Simulation summary

At the r2SCAN meta-GGA level, Ca2YNi6Zn9 (space group P6/mmm) shows a nearest-neighbour bond length d(Ni–Zn) of 2.45 Å, a nearest-neighbour bond length d(Y–Ni) of 2.75 Å and a nearest-neighbour bond length d(Ca–Ni) of 3.11 Å.
At the r2SCAN meta-GGA level, Ag10 Sr1 Y1 (space group Pmmm) shows a NN Ag–Ag separation of 2.76 Å, a nearest-neighbour bond length d(Y–Ag) of 3.14 Å and a nearest-neighbour bond length d(Sr–Ag) of 3.28 Å.
According to r2SCAN meta-GGA, Mo1 Pd4 Rh1 (space group P2/m) has a nearest-neighbour bond length d(Mo–Pd) of 2.69 Å and a nearest-neighbour bond length d(Rh–Pd) of 2.72 Å.
According to r2SCAN+rVV10, As1 Fr1 Tl1 (space group P-1) has a NN As–As separation of 2.46 Å, a nearest-neighbour bond length d(Tl–As) of 2.94 Å and a nearest-neighbour bond length d(Fr–As) of 3.59 Å.
At the r2SCAN meta-GGA level, Ni3 Ti2 Zn1 (space group P4/mmm) shows a nearest-neighbour bond length d(Ti–Ni) of 2.53 Å and a nearest-neighbour bond length d(Ni–Zn) of 2.54 Å.
According to r2SCAN meta-GGA, MgNiSi (space group I4/mmm) has a nearest-neighbour bond length d(Ni–Si) of 2.34 Å and a nearest-neighbour bond length d(Mg–Ni) of 2.69 Å.
According to r2SCAN meta-GGA, Ge1 La2 Ni1 (space group P21/m) has a nearest-neighbour bond length d(Ni–Ge) of 2.52 Å and a nearest-neighbour bond length d(La–Ni) of 2.82 Å.
At the r2SCAN meta-GGA level, Ac1 K2 O4 Tl1 (space group P2/m) shows a nearest-neighbour bond length d(Tl–O) of 2.36 Å, a nearest-neighbour bond length d(Ac–O) of 2.50 Å and a nearest-neighbour bond length d(K–O) of 2.72 Å.